| Compound | Symmetry | Case | Method | Calculated band gap [eV] |
|---|---|---|---|---|
| WO2 | Fm-3m | (001) in-plane biaxial strain of -1% | HSE06 | 0.00 |
| Mg2Al2S3Te2 | P-3m1 | - | mTASK | 3.87 |